formula & symmetry & system & theory & remark & result & experiment \\
\hline
BaRuF6 & R-3m & - & PBEsol & - & compression modulus 55 GPa & - \\
stannite Cu₂CdSiTe₄ & - & under uniaxial strain of -3% in the [100] direction, other dimensions fixed & PBEsol & without LO-TO splitting & top zone-centre optical mode 364 cm^-1 & - \\
PtCuSb₂ & P3̄m1 & in the NiCuSb₂ lattice & rSCAN & doubtful & ⟨vF⟩ 8.604 10⁵ m/s & - \\
Pb₃HgS₄ & P4/mmm & - & HSE06 & - & calculated E_gap 0.00 eV & - \\
Cs₂LaBiTe₄ & P2/m & - & PET-OMat-S (machine-learned potential) & without LO-TO splitting & top zone-centre optical mode 130 cm^-1 & - \\
Au5Sn & R32 & - & HSE06 & - & electronic density of states near the Fermi level (within about 0.2 eV) 0.215 states/eV per atom & - \\
SiC & Cm & at p = 3 GPa & r2SCAN & - & crystallographic density Dx 3.209 g/cm³; mean nearest-neighbor separation 1.741 angstrom; average nearest-neighbor distance at the 4-coordinate C site 1.760 angstrom & SiC (phase not stated) at ambient pressure: density 3.21 g/cm³ (platelets) \\
CaFeOS & P21 & - & HSE06 & - & formation enthalpy -1.99 eV per atom & - \\